DFT results

r²SCAN predicts that a (100)-oriented surface of SrCu2Si2 in I4/mmm (4.1 Å thick layer) has an average nearest-neighbor distance ⟨dNN⟩ of 2.471 Å, a distance between the top and bottom atomic planes of the slab of 2.481 Å and a smallest interatomic separation of 2.341 Å.

GGA-PBEsol gives a (11-20)-oriented surface of ordered Ga0.2Al0.8P0.4As0.6 in R3m (7.9 Å thick layer) an ionization potential (IP) of 5.44 eV.

HSE gives a (100)-oriented surface of SrO2 in Immm (10.5 Å thick layer) an average nearest-neighbor distance ⟨dNN⟩ of 1.815 Å, a distance between the top and bottom atomic planes of the slab of 8.310 Å and a smallest interatomic separation of 1.466 Å.

MEAM (force field) gives Cr4Fe in C2/m a GH of 102.5 GPa, an isotropic Young's modulus in the Voigt–Reuss–Hill (VRH) scheme of 260.7 GPa, a Poisson's ratio from the Hill-averaged bulk and shear moduli of 0.271, a longitudinal sound speed in the polycrystalline material of 6.666 km s⁻¹, a polycrystalline shear wave velocity of 3.733 km s⁻¹ and a Debye temperature (elastic) of 541.7 K.

HSE gives ScHf5N6 in C2/m a density of states within about 0.4 eV of the Fermi energy of 0.252 states/eV per atom.

LDA predicts that a (110)-oriented surface of Sc4FeAl3 in P4/mmm (11.3 Å thick layer) has a work function φ of 4.06 eV.

HSE gives ScPtAg in P21/m a computed band gap of 0.00 eV.

HSE predicts that a gallium substitutional on aluminum (Ga_{Al}) in FeCu2Al4 in I4/mmm (1-in-20 replacement) has a ΔE_sub of 0.27 eV.

r²SCAN gives a (100)-oriented surface of Ti2WB2 in P4/mbm (9.0 Å thick layer) an average nearest-neighbor distance ⟨dNN⟩ of 2.107 Å, a distance between the top and bottom atomic planes of the slab of 7.926 Å and a smallest interatomic separation of 1.738 Å.

TASK predicts that a (100)-oriented surface of CaLa2Pt2 in P4/mbm (11.9 Å thick layer) (remark: doubtful: the run may have ended in a false, metastable or unconverged electronic or spin state) has a work function φ of 2.36 eV.

HSE12s gives Zr6RuTe2 in P-62m a computed band gap of 0.00 eV.

PET-OMAD-S (machine-learned potential) gives MgLa3Pt2AuIn2 in Amm2 a lowest optical phonon frequency at Γ (imaginary shown as negative) of 52.59 cm⁻¹.

LDA gives a neutral cadmium vacancy (V_{Cd}) (next to 1 S and 3 Te) in ordered Mg0.25Cd0.75S0.25Te0.75 in R3m (relative to the pure elements, supercell of 32 atoms) (remark: doubtful: it includes the strain energy of another functional's geometry) a ΔEf of 3.00 eV.

LAK predicts that a (100)-oriented surface of MgZn2S3 in Cmc21 (17.4 Å thick layer) has an ionization potential (IP) of 6.87 eV.

r2SCAN+SOC gives a (001)-oriented surface of RhPt2 in I41/amd (11.6 Å thick layer) a work function φ of 5.43 eV.

MACE-MPA-0 (machine-learned potential) predicts that a (001)-oriented surface of La4Zn2O in I4/mmm (14.6 Å thick layer) has a surface energy of 0.59 J m⁻².